{"formula": "Mg2Zn3STe4", "sg": "R3m", "xc": "PET-MAD-S 1.6 (machine-learned potential)", "energy of formation [eV per atom]": -0.8}